Simulation summary

the Rh3In2S2 shandite (10-11) surface (a half-occupied layer of RhIn termination above S) was studied in r²SCAN, where its mean tensile surface stress (τ_11 + τ_22)/2 equals 1.1 N/m.
Within r²SCAN, the (001) facet of Eu-Pd-Ga compound EuPdGa3 (Cmcm) (a half-occupied layer of Ga termination above EuPdGa) is found to have a mean tensile surface stress (τ_11 + τ_22)/2 of 0.5 N/m.
The (10-12) facet of CaMg2Sb2 (calcium magnesium antimonide) (P-3m1) (Sb termination above Mg) was studied in r2SCAN+rVV10, where its mean tensile surface stress (τ_11 + τ_22)/2 equals 0.1 N/m.
Within r²SCAN, the (110) surface of Mg2Au3Al (Cmmm) (ending in half a plane of Au over Mg, Au and Al) is found to have a mean tensile surface stress (τ_11 + τ_22)/2 of 2.0 N/m.
Within r²SCAN, the cubic Laves phase HfW2 (110) surface (a half-occupied layer of W termination above HfW) is found to have a mean tensile surface stress (τ_11 + τ_22)/2 of 2.9 N/m.
Within r²SCAN, the (001) facet of YbCuW2O8 (ytterbium copper tungsten oxide) (P2/c) (a half-occupied layer of YbCu termination above O) is found to have a mean tensile surface stress (τ_11 + τ_22)/2 of -1.0 N/m.
Within r²SCAN, the (20-1) facet of Sr-In-Ga compound Sr2InGa2 (C2/m) (Sr termination above SrGa) is found to have a mean tensile surface stress (τ_11 + τ_22)/2 of 0.5 N/m.
The (110) facet of VH2 (vanadium hydride) (I4/mmm) (a half-occupied layer of V termination above 2 H) was studied in r²SCAN, where its mean tensile surface stress (τ_11 + τ_22)/2 equals -1.6 N/m.